Simulation summary

DFT (PBEsol) predicts that the (010) surface of Ge5SSe2Te2 [Cm] (8.0 Å film) has a surface energy of 0.31 J/m2.
SevenNet-l3i5 (machine-learned potential) gives InCu3O2 [P2, No. 3] (remark: doubtful: it relaxed to a cell whose proportions differ from the given one's by over 8%) a formation energy of -0.46 eV/atom.
r2SCAN meta-GGA gives Hf4Zr2Ni3Pt3Ge6 [Pmm2, No. 25] an electron effective mass of 0.63 m_e.
DFT (PBEsol) predicts that the (100) surface of LaCu2Si2 [I4/mmm] (8.2 Å film) has a density of states within about 0.2 eV of the Fermi level of 0.494 states/eV per atom.